Computed values

| formula | symmetry | system | method | remark | result |
|---|---|---|---|---|---|
| fluorite calcium difluoride | - | point defect V_Ca, net spin 1 μB at charge -1 and 0 μB at charge -2 | HSE06 | one vibration describes it poorly; such barriers missed their lab check, and real ones can be far lower | classical electron trapping barrier from configuration-coordinate potential energy curves, defect charge -1 before capture 1.04 eV |
| beta-Ga2O3 | C2/m | Li on Ga's site next to a vacancy of O, charge -1, spin 1/2, on the O site with 3 Ga at a mean 1.91 Å and the Ga site with 6 O at a mean 2.00 Å, about C1 symmetry, nucleus: Ga with 3 O at 1.85 to 1.90 Å, with the most spin | DD-PBE0 on HSE06 geometries | this charge is never the stable one | ⁶⁹Ga quadrupole coupling constant -11.7 MHz; spin-up minus spin-down electron count in the atom's Voronoi cell 0.526 electrons |
| reaction MoCp2Cl2* + Si* → MoCp2Cl* + SiCl* on Mo(110) precovered with 11.4 Si per nm² | - | 1.75 nm² cell | rev-vdW-DF2 | this method missed its lab check on clean surfaces' barriers; the clean surface was searched harder than the layer; it binds differently on the clean surface; the clean surface's cell may differ in width | ΔEa,app (covered − clean), with gas-phase reference states 1.88 eV |
| O vacancy with Mg in place of Hf beside it near the interface of amorphous HfO2 on amorphous In2O3 | - | 0.6 Å into the amorphous In2O3 from interface 1 | HISS | one site in one model; a lower state of another sort isn't counted; a lower structure may be missing; a hybrid's energy for a metal is a doubtful reference; not checked against measurements | passivation reaction energy (negative if exothermic) exchanging atoms with hcp Mg and hcp Hf (Fermi level at mid-gap of amorphous In2O3) 5.26 eV |